| Compound | Space group | System | Method | Remark | Calculated band gap Eg [eV] | experiment |
|---|---|---|---|---|---|---|
| Ga3PAsSb | Imm2 | (100) surface, 6.0 Å film | PBE | doubtful: so small a gap may close between the k-points | 0.03 | - |
| (110)-oriented chalcopyrite silver gallium selenide surface | - | 6.4 Å slab | HSE06@PBE | - | 2.47 | bulk AgGaSe2 (I-42d): band gap 1.83 eV |
| NbTaLiNaO6 | R3, no. 146 | - | HSE06@PBE | - | 5.10 | - |
| Sr2Pb2As3Cl3 | Cm | - | HSE06 | doubtful: the gap is so narrow that the bands may be crossed or inverted | 0.14 | - |
| hafnium titanate (HfTiO4) | C2/m, no. 12 | (100) facet, 12.1 Å slab | HSE06 | - | 4.70 | HfTiO4 (orthorhombic, Pbcn): optical gap 3.42 eV (film, annealed, indirect allowed transition, XPS Hf:Ti 0.38:0.62, optical absorption) |
| W2SSe3 | P2/m, no. 10 | - | rev-vdW-DF2 | - | 0.78 | - |
| Hg3AsSe3SI | P63mc, no. 186 | two-dimensional structure, 3 monolayers | GLLB-SC | - | 1.66 | - |
| (11-20)-oriented Y2OTe2 surface | P-6m2, no. 187 | 8.0 Å slab | HSE06@PBE | - | 1.79 | - |